Computed values

When the (20-23) facet of hexagonal Ta<sub>2</sub>Cr<sub>3</sub>Si in P6<sub>3</sub>/mmc (no spin) is calculated with r²SCAN+rVV10, the surface energy σ is 3.85 J/m2.
We ran r²SCAN+rVV10 on the (13-3) facet of monoclinic Cu<sub>2</sub>InSe<sub>3</sub> in Cc and found that its surface energy σ is 0.60 J/m2.
We ran r2SCAN on the (100) surface of Sc16Mo7SeO48 in Fmmm (remark: may be polar) and found that its surface energy σ is 1.03 J/m2.
We ran r2SCAN on the (100) surface of Ag2CdSiS4 in Pc and found that its surface energy σ is 0.41 J/m2.
When the (0001) facet of 6H-Ba<sub>3</sub>SrTa<sub>2</sub>O<sub>9</sub> is calculated with r2SCAN, the surface energy σ is 0.87 J/m2.
When the (110) surface of KFeF4 in Cmcm is calculated with r²SCAN+U, the surface energy σ is 0.43 J/m2.
When the (310) surface of CsPb2I5 in I4/mcm is calculated with r²SCAN+rVV10 (remark: perhaps lowered by a distortion), the surface energy σ is 0.26 J/m2.
When the (10-10) surface of wurtzite MgTe in P63mc is calculated with r²SCAN+rVV10, the surface energy σ is 0.43 J/m2.
When the (311) facet of cubic Mo<sub>3</sub>Zn<sub>3</sub>N in Fd-3m is calculated with r2SCAN, the surface energy σ is 2.30 J/m2.
When the (013) surface of Fe13Ni3 in Amm2 is calculated with r2SCAN, the surface energy σ is 2.51 J/m2.
When the (10-17) facet of rhombohedral Nb<sub>4</sub>Ru in R-3m is calculated with r2SCAN, the surface energy σ is 2.74 J/m2.
We ran r2SCAN on the (100) surface of TbCuW2O8 in P-1 and found that its surface energy σ is 0.53 J/m2.
When the (021) facet of orthorhombic Sr<sub>2</sub>HgS<sub>3</sub> in Fdd2 is calculated with r2SCAN, the surface energy σ is 0.44 J/m2.
We ran r2SCAN on the (100) facet of cubic RhAuBe<sub>2</sub> in Fm-3m and found that its surface energy σ is 1.66 J/m2.
When the (210) facet of orthorhombic ordered Ga<sub>0.75</sub>Al<sub>0.25</sub>N in Pmn2<sub>1</sub> is calculated with r2SCAN, the surface energy σ is 2.00 J/m2.
When the (111) surface of Sc in Fm-3m is calculated with r2SCAN, the surface energy σ is 1.28 J/m2.